compound	space group	functional	BTE-calculated LTC along the a axis at 300 K using r2SCAN [W/m·K]	BTE-calculated b-direction phonon thermal conductivity κ_ph at 300 K in r2SCAN [W/m·K]	c-axis lattice thermal conductivity at 300 K from the Boltzmann transport equation with r2SCAN [W/m·K]	phonon mean free path at 50% cumulative lattice thermal conductivity at 300 K (BTE, r2SCAN) [nm]	direction-averaged phonon thermal conductivity of the isotopically pure crystal at 300 K from the Boltzmann transport equation with r2SCAN [W/m·K]	four-phonon contribution to the total scattering rate of heat-carrying phonons at 300 K (BTE, r2SCAN) [%]
SrMg2(PO4)2	P-3	DFT-r2SCAN	1.95	1.95	1.74	4.4	1.89	28.4
Ba6Sr3Pb3Cu6Sn6Sb2S32	R3, No. 146	DFT-r2SCAN	0.36	0.36	0.38	17.8	0.37	15.8